Simulation summary

crystal, symmetry, case, method, remark, result
Ni4Zn (10-11) surface, "R-3m, #166", 4.3 Å film, PBEsol+DMFT, -, largest local d moment surviving at long times in the paramagnet 0.507 μB; maximum instantaneous local moment of a d shell 1.026 μB; quasiparticle mass renormalisation 3.220
Cu2O3, "Cmmm, #65", "neutral copper vacancy (site 1 of 3), 30-atom cell", PBEsol+DMFT, -, largest local d moment surviving at long times in the paramagnet 0.174 μB; maximum instantaneous local moment of a d shell 0.974 μB
MnB, Cmcm, -, PBEsol+DMFT, -, largest local d moment surviving at long times in the paramagnet 1.262 μB; maximum instantaneous local moment of a d shell 2.245 μB
Fe3Al, "Fm-3m, #225", "silver substitutional on iron (next to 8 Fe), 1 in 24", PBEsol+DMFT, -, largest local d moment surviving at long times in the paramagnet 2.322 μB; maximum instantaneous local moment of a d shell 2.616 μB
Cs2NbBr2I4 (001) surface, "C2/m, #12", 13.1 Å film, PBEsol+DMFT, -, largest local d moment surviving at long times in the paramagnet 0.987 μB; maximum instantaneous local moment of a d shell 1.721 μB
FePt2, I41/amd, "(001) surface, 11.5 Å film", PBEsol+DMFT, -, largest local d moment surviving at long times in the paramagnet 3.000 μB; maximum instantaneous local moment of a d shell 3.112 μB
Sr2CuSi2O7, P-421m, "N substituting for O (site 1 of 3), 7.14% N", PBEsol+DMFT, "doubtful: the run may have ended in a false, metastable or unconverged electronic or spin state", largest local d moment surviving at long times in the paramagnet 0.949 μB; maximum instantaneous local moment of a d shell 0.982 μB
Ti2MnFeRh2Al2, P-4m2, "neutral Mn vacancy, 32-atom cell", PBEsol+DMFT, -, largest local d moment surviving at long times in the paramagnet 2.452 μB; maximum instantaneous local moment of a d shell 2.834 μB
Pt2NiAg, "P4/mmm, #123", -, PBEsol+DMFT, -, largest local d moment surviving at long times in the paramagnet 0.406 μB; maximum instantaneous local moment of a d shell 1.070 μB; quasiparticle mass renormalisation 1.495
TiMnFe4, "F-43m, #216", "neutral manganese vacancy, 24-atom cell", PBEsol+DMFT, -, largest local d moment surviving at long times in the paramagnet 3.348 μB; maximum instantaneous local moment of a d shell 3.559 μB
Ge3N4, "I4_1/amd, #141", "niobium substitutional on germanium (4-fold site), 1 in 12", PBEsol+DMFT, -, largest local d moment surviving at long times in the paramagnet 0.526 μB; maximum instantaneous local moment of a d shell 1.585 μB
V2GaC, P63/mmc, "Fe substituting for V, 25% Fe", PBEsol+DMFT, -, largest local d moment surviving at long times in the paramagnet 0.989 μB; maximum instantaneous local moment of a d shell 1.943 μB
ScRhNi4, "F-43m, #216", "platinum substitutional on nickel, 1 in 16", PBEsol+DMFT, -, largest local d moment surviving at long times in the paramagnet 0.228 μB; maximum instantaneous local moment of a d shell 1.201 μB
Mn2Pd5Sb, Pbam, "neutral Sb vacancy, 32-atom cell", PBEsol+DMFT, -, largest local d moment surviving at long times in the paramagnet 4.166 μB; maximum instantaneous local moment of a d shell 4.232 μB
Ti2NbMn3, "P4/mmm, #123", "neutral manganese-on-titanium antisite defect, 24-atom cell", PBEsol+DMFT, -, largest local d moment surviving at long times in the paramagnet 2.117 μB; maximum instantaneous local moment of a d shell 2.885 μB
Ni5SnAs2, "Immm, #71", -, PBEsol+DMFT, -, largest local d moment surviving at long times in the paramagnet 0.074 μB; maximum instantaneous local moment of a d shell 0.989 μB; quasiparticle mass renormalisation 1.326
rock-salt ZrN, "Fm-3m, #225", "palladium substitutional on zirconium, 1 in 16", PBEsol+DMFT, -, largest local d moment surviving at long times in the paramagnet 0.000 μB; maximum instantaneous local moment of a d shell 0.718 μB
MnGa, R-3m, "V substituting for Mn (site 1 of 3), 1 in 13", PBEsol+DMFT, -, largest local d moment surviving at long times in the paramagnet 2.768 μB; maximum instantaneous local moment of a d shell 3.150 μB
Zr6FeSb2, "P-62m, #189", "titanium substitutional on zirconium (13-fold site), 5.56% Ti", PBEsol+DMFT, -, largest local d moment surviving at long times in the paramagnet 0.423 μB; maximum instantaneous local moment of a d shell 1.825 μB
CrPt (101) surface, "P4/mmm, #123", 8.7 Å film, PBEsol+DMFT, not the ground state, largest local d moment surviving at long times in the paramagnet 3.860 μB; maximum instantaneous local moment of a d shell 4.032 μB
Ba2HfMoO6, "Fm-3m, #225", -, PBEsol+DMFT, -, largest local d moment surviving at long times in the paramagnet 1.687 μB; maximum instantaneous local moment of a d shell 2.118 μB
Mg3MnN3, "Cmcm, #63", -, PBEsol+DMFT, -, largest local d moment surviving at long times in the paramagnet 2.283 μB; maximum instantaneous local moment of a d shell 2.676 μB
L12 Ni3Fe, -, "hafnium substitutional on iron, 1 in 8", PBEsol+DMFT, -, largest local d moment surviving at long times in the paramagnet 2.620 μB; maximum instantaneous local moment of a d shell 2.812 μB
PdGeS3, "Cmc2_1, #36", "2D form, 3 layers", PBEsol+DMFT, -, largest local d moment surviving at long times in the paramagnet 0.027 μB; maximum instantaneous local moment of a d shell 0.839 μB
PdNiSb, "F-43m, #216", -, PBEsol+DMFT, -, largest local d moment surviving at long times in the paramagnet 0.082 μB; maximum instantaneous local moment of a d shell 0.967 μB
CrIr3, "P6_3/mmc, #194", -, PBEsol+DMFT, -, largest local d moment surviving at long times in the paramagnet 0.507 μB; maximum instantaneous local moment of a d shell 2.105 μB; quasiparticle mass renormalisation 1.262
1T-NbS2, -, "magnesium substitutional on niobium, 25% Mg", PBEsol+DMFT, "doubtful: differences from other cells or methods may come from unequal k-meshes, smearings or other settings", largest local d moment surviving at long times in the paramagnet 0.100 μB; maximum instantaneous local moment of a d shell 1.647 μB
Sc3Rh2Ag, "P4/mmm, #123", -, PBEsol+DMFT, -, largest local d moment surviving at long times in the paramagnet 0.000 μB; maximum instantaneous local moment of a d shell 1.190 μB; quasiparticle mass renormalisation 1.028
Ta5Cr, "Cmmm, #65", "neutral chromium vacancy, 24-atom cell", PBEsol+DMFT, -, largest local d moment surviving at long times in the paramagnet 0.395 μB; maximum instantaneous local moment of a d shell 1.980 μB
Y2RuFe3 (10-10) surface, "P6_3/mmc, #194", 4.4 Å film, PBEsol+DMFT, -, largest local d moment surviving at long times in the paramagnet 2.284 μB; maximum instantaneous local moment of a d shell 2.572 μB
Mn2CoSb, F-43m, "(110) surface, 4.2 Å film", PBEsol+DMFT, -, largest local d moment surviving at long times in the paramagnet 3.843 μB; maximum instantaneous local moment of a d shell 3.936 μB
KCrO2, "C2/m, #12", -, PBEsol+DMFT, -, largest local d moment surviving at long times in the paramagnet 2.948 μB; maximum instantaneous local moment of a d shell 3.081 μB